- MgYAl (space group P6<sub>3</sub>/mmc), (10-10) face, 17.4 Å thick: HSEsol work function 3.64 eV
- 2H-tantalum disulfide (space group P6<sub>3</sub>/mmc), Sn<sub>S</sub> center, 6.25% Sn substitution: LDA (remark: doubtful: the average over energy may be far from the value at the Fermi level itself, and can even change the other way) density of states within about 0.4 eV of the Fermi level 0.486 states/eV per atom